Calculated properties

According to HISS, a C dopant on an O site in β-gallium oxide (on O bonded to 3 Ga at 1.87 Å on average, magnetization 1 μB per cell at charge +1 and 0 μB per cell at charge 0) (remark: one charge is never the lowest (negative U); this method missed its lab check) has a (0/+) thermodynamic transition level above the valence band edge of 2.56 eV and a (0/+) thermodynamic transition level below the conduction band edge of 2.83 eV.
At the G0W0 from r²SCAN + r²SCAN+rVV10 relaxation energies level, interstitial B in 2H-tungsten diselenide (remark: a lower state may be missing; a charge may not be stable; not converged with the cell's size; not checked against measurements) shows a (0/+) thermodynamic transition level above the valence band edge of 0.57 eV and a (-/0) thermodynamic transition level above the valence band edge of 0.83 eV.
According to G0W0 from r²SCAN + r²SCAN+rVV10 relaxation energies, an Y dopant on a Mo site in 2H-molybdenum disulfide (remark: less sure for a partly filled d or f shell; the carriers may be the host's own; not converged with the cell's size; not checked against measurements) has a (2-/-) thermodynamic transition level above the valence band edge of 0.87 eV.
At the DFT (r2SCAN) level, N on O's site in amorphous InGaZnO4 (cooled at 3 K/ps) (at an O site originally bonded to Ga at 1.85 Å, Zn at 1.96 Å, In at 2.16 Å, In at 2.38 Å) (remark: a learned potential made the glass; not checked against measurements, and a related check on crystals missed; one site in one model) shows a (-/+) thermodynamic transition level above the valence band edge of 0.30 eV.
According to hybrid DFT (HSE06), interstitial Mo in alpha-arsenic triselenide (remark: a lower state may be missing; less sure for a partly filled d or f shell; this method missed its lab check) has a (2+/3+) thermodynamic transition level above the valence band edge of 0.66 eV, a (2+/3+) thermodynamic transition level below the conduction band edge of 1.40 eV, a (0/2+) thermodynamic transition level above the valence band edge of 0.86 eV and a (0/2+) thermodynamic transition level below the conduction band edge of 1.20 eV.
According to PBEsol on r²SCAN geometries, interstitial Ir in amorphous Al2O3 (averaged over cells with only the lowest-energy site of each counted) (remark: not checked against measurements; a learned potential made the glass) has a (2+/3+) thermodynamic transition level above the valence band edge of 0.89 eV, a (+/2+) thermodynamic transition level above the valence band edge of 1.08 eV and a (-/+) thermodynamic transition level above the valence band edge of 2.18 eV.
According to r²SCAN with HSE06 band edges, a Rh dopant on a Si site in alpha-silicon nitride (P31c) (at the 6c position, 4 × N at ⟨d⟩ = 1.74 Å) (remark: less sure for a partly filled d or f shell; an unsure finite-size correction; the carriers may be the host's own; a charge may not be stable; the host's gap may be too narrow) has a (5-/4-) thermodynamic transition level above the valence band edge of 5.78 eV and a (5-/4-) thermodynamic transition level below the conduction band edge of 0.35 eV.
According to rev-vdW-DF2, Ti on B's site in free-standing monolayer h-BN (remark: the electrons may not be bound; such values missed their lab check) has a (-/0) thermodynamic transition level above the valence band edge of 4.36 eV and a position of the 0/-1 defect transition level relative to E_vac of -1.61 eV.
According to DD-RSH-CAM, interstitial C in cubic SrTiO3 (Pm-3m) (remark: the perfect host is probably unstable at 0 K; a lower state may be missing; this method missed its lab check) has a (2-/-) thermodynamic transition level above the valence band edge of 3.87 eV and a (2-/-) thermodynamic transition level below the conduction band edge of 0.39 eV.
According to DFT (r2SCAN), an Au dopant on a Ga site in zinc-blende gallium phosphide (F-43m) (overall spin moment 2 μB when the defect charge is 0, 1 μB when it is -1) (remark: the spin is unsure; this method missed its lab check) has a (-/0) thermodynamic transition level above the valence band edge of 0.44 eV and a (-/0) thermodynamic transition level below the conduction band edge of 1.41 eV.
According to r²SCAN+rVV10, a single B atom adsorbed on a suspended 2H-WS2 monolayer (remark: the same atoms are lower as another defect; such values missed their lab check) has a (0/+) thermodynamic transition level above the valence band edge of 1.06 eV, a (0/+) thermodynamic transition level below the conduction band edge of 0.91 eV, a position of the +1/0 defect transition level relative to E_vac of -4.89 eV, a (-/0) thermodynamic transition level above the valence band edge of 1.93 eV, a (-/0) thermodynamic transition level below the conduction band edge of 0.04 eV and a position of the 0/-1 defect transition level relative to E_vac of -4.02 eV.
At the r²SCAN with HSE06 band edges level, a Si dopant on a Zr site in ordered PbZr0.5Ti0.5O3 (R3m) (remark: the host's gap is unsure; the carriers probably lie mostly on the host's atoms) shows a (0/2+) thermodynamic transition level above the valence band edge of 0.46 eV and a (0/2+) thermodynamic transition level below the conduction band edge of 3.42 eV.
At the DD-r²SCAN level, a defect pair of a N dopant on an O site and an As dopant on a Si site in α-quartz silica (global-minimum configuration found for each charge state) (remark: not checked against measurements) shows a (0/+) thermodynamic transition level above the valence band edge of 3.39 eV, a pressure coefficient of the (+1/0) transition level relative to the valence band maximum of 28 meV/GPa and a rate of change with pressure of EC − ET for the (+1/0) level of 101 meV/GPa.
At the dielectric-dependent range-separated hybrid r²SCAN level, OH on an outer site of N in free-standing monolayer MoSi2N4 (remark: such values missed their lab check) shows a (0/+) thermodynamic transition level above the valence band edge of 0.27 eV, a (0/+) thermodynamic transition level below the conduction band edge of 2.58 eV and a position of the +1/0 defect transition level relative to E_vac of -5.76 eV.
According to hybrid DFT (HSE06), a Rh dopant on a Ga site in wurtzite gallium nitride (remark: less sure for a partly filled d or f shell; the host's gap may be too narrow) has a (+/2+) thermodynamic transition level above the valence band edge of 0.88 eV, a (+/2+) thermodynamic transition level below the conduction band edge of 2.33 eV, a (0/+) thermodynamic transition level above the valence band edge of 1.45 eV, a (0/+) thermodynamic transition level below the conduction band edge of 1.76 eV, a (-/0) thermodynamic transition level above the valence band edge of 2.02 eV and a (-/0) thermodynamic transition level below the conduction band edge of 1.20 eV.
According to r²SCAN with HSE06 band edges, interstitial P in zinc-blende CdS (F-43m) (remark: a lower state may be missing; a charge may not be stable) has a (+/2+) thermodynamic transition level above the valence band edge of 0.86 eV and a (+/2+) thermodynamic transition level below the conduction band edge of 1.24 eV.
According to dielectric-dependent range-separated hybrid r²SCAN, a single-atom Ti adsorbate on the Se face of unsupported Janus 2H WSSe monolayer (remark: the same atoms are lower as another defect; a charge is only barely stable; such values missed their lab check) has a (-/0) thermodynamic transition level above the valence band edge of 2.70 eV, a (-/0) thermodynamic transition level below the conduction band edge of 0.06 eV and a position of the 0/-1 defect transition level relative to E_vac of -3.42 eV.
At the DD-RSH-CAM level, interstitial Mo in 4H-silicon carbide (P6_3mc) (remark: a lower state may be missing; less sure for a partly filled d or f shell; this method missed its lab check) shows a (2+/3+) thermodynamic transition level above the valence band edge of 0.48 eV, a (2+/3+) thermodynamic transition level below the conduction band edge of 2.86 eV, a (+/2+) thermodynamic transition level above the valence band edge of 1.01 eV, a (+/2+) thermodynamic transition level below the conduction band edge of 2.33 eV, a (0/+) thermodynamic transition level above the valence band edge of 2.03 eV and a (0/+) thermodynamic transition level below the conduction band edge of 1.31 eV.
At the DD-RSH-CAM level, an As dopant on a Mg site in tetragonal magnesium fluoride (remark: the host's gap may be too wide) shows a (0/+) thermodynamic transition level above the valence band edge of 9.05 eV, a (0/+) thermodynamic transition level below the conduction band edge of 5.16 eV, a (-/0) thermodynamic transition level above the valence band edge of 10.54 eV, a (-/0) thermodynamic transition level below the conduction band edge of 3.66 eV, a (2-/-) thermodynamic transition level above the valence band edge of 11.41 eV and a (2-/-) thermodynamic transition level below the conduction band edge of 2.79 eV.
According to DD-r²SCAN, a defect pair of a C dopant on an O site and a C dopant on an O site in monoclinic hafnium oxide (global-minimum configuration found for each charge state) (remark: not checked against measurements) has a (+/2+) thermodynamic transition level above the valence band edge of 3.97 eV, a pressure coefficient of the (+2/+1) transition level relative to the valence band maximum of -4 meV/GPa and a rate of change with pressure of EC − ET for the (+2/+1) level of 12 meV/GPa.
At the hybrid DFT (HSE06) level, interstitial Na in rutile titanium dioxide (remark: a lower state may be missing; the host's gap is unsure; this method missed its lab check) shows a (0/+) thermodynamic transition level above the valence band edge of 3.24 eV and a (0/+) thermodynamic transition level below the conduction band edge of 0.17 eV.
At the DD-r²SCAN level, a N dopant on an O site in ordered Hf0.5Zr0.5O2 (Pc) (ordered alloy, ground-state structure in each charge state) (remark: its two charges lie on unlike sites or axes; not checked against measurements) shows a (-/+) thermodynamic transition level above the valence band edge of 2.16 eV, a pressure coefficient of the (+1/-1) transition level relative to the valence band maximum of -6 meV/GPa and a rate of change with pressure of EC − ET for the (+1/-1) level of 19 meV/GPa.
At the r²SCAN+rVV10 + spin-orbit coupling level, Hf-site S in free-standing 1T-HfS2 single layer (remark: such values missed their lab check) shows a (0/2+) thermodynamic transition level above the valence band edge of -0.57 eV, a (0/2+) thermodynamic transition level below the conduction band edge of 2.13 eV, a position of the +2/0 defect transition level relative to E_vac of -7.21 eV, a (2-/0) thermodynamic transition level above the valence band edge of 1.50 eV, a (2-/0) thermodynamic transition level below the conduction band edge of 0.07 eV and a position of the 0/-2 defect transition level relative to E_vac of -5.14 eV.
At the DD-r²SCAN level, Ti on Al's site next to interstitial H in wurtzite AlN (P63mc) (in its lowest form at each charge) (remark: the pair may not be bound; not checked against measurements) shows a (0/2+) thermodynamic transition level above the valence band edge of 2.73 eV, a pressure coefficient of the (+2/0) transition level relative to the valence band maximum of -1 meV/GPa and a rate of change with pressure of EC − ET for the (+2/0) level of 45 meV/GPa.